Simulation summary

[r2SCAN+U] NiBeP2O7 in C2: volume = 9.7 Å^3/atom
[DFT (r2SCAN)] W2FeB2 in Immm, (010) surface: surface energy γ = 3.38 J/m²
[hybrid DFT (HSE06)] Mn4MgBa2KAs5 in P4mm: calculated Eg (direct) = 1.13 eV
[a hydrogen-like model (on r2SCAN+rVV10's band mass)] ordered GaSb0.75As0.25 in I-42m, substitutional Mg impurity at the Ga site (remark: a hydrogen-like estimate): depth of the defect's deepest level from the nearer band edge = 0.02 eV, Mg acceptor binding energy measured from the VBM = 0.02 eV